Cl-terminated Ge(100)-(2×1) (one Cl per dimer atom), etch step (*Ge)2(*GeCl)GeCl + Br2(g) → (*Ge)2GeBrCl + *GeBrCl (Br2 breaking the Ge-Ge dimer bond), 1.28 nm² cell; r²SCAN+rVV10; length of the new Ge-Br bond in the product (shorter of two) 2.35 Å; length of the new Ge-Br bond in the product (longer of two) 2.36 Å